DFT results

Q: What does r2SCAN+rVV10 give for C21H14N2O3 [P-1]?
A: The calculated direct band gap is 1.87 eV.

Task: estimate the HSE result for CsCuBrCl [Cmcm].
Answer: calculated direct band gap 3.37 eV and calculated energy gap including spin-orbit interaction 3.36 eV

Task: estimate the HSE result for NaBiF6 [R-3].
Answer: calculated direct band gap 5.39 eV, calculated energy gap including spin-orbit interaction 5.39 eV and calculated minimum vertical band gap in the presence of SOC 5.41 eV

Task: estimate the HSE result for C6H16Br4Cu2N2 [P2_1/c].
Answer: calculated direct band gap 4.00 eV and calculated energy gap including spin-orbit interaction 3.98 eV